{"formula": "SrIn5", "sg": "P6/mmm", "case": "neutral O interstitial, 36-atom cell, Sr-rich", "xc": "DFT-r2SCAN", "remark": "doubtful", "formation energy [eV]": -2.88}
{"formula": "LaMn2BSi2", "sg": "P4/mmm", "case": "neutral La vacancy, 24-atom cell, from the pure elements", "xc": "DFT-PBEsol", "formation energy [eV]": 4.20}